DFT results

formula; space group; case; functional; remark; result
pristine m-WO3(001) surface; -; band of the antisymmetric Hf-Cl stretch of Cl bonded to Hf (one mode per cell) at the reacting site after the step HfCl4 → HfCl3* + Cl*, simulation cell of 1.1 nm²; rev-vdW-DF2; the product may have lower forms; mean length of the bonds involved in the stretch 2.308 Å
Ni5Al3; Cmmm; Al lattice sites left vacant at random, 17% of Al sites or 6.2 defects per 100 total sites, initial magnetic moments parallel; DFT (PBEsol); -; "mean absolute value of the on-site magnetic moments mi 0.00 μB; max. abs. site magnetic moment 0.03 μB"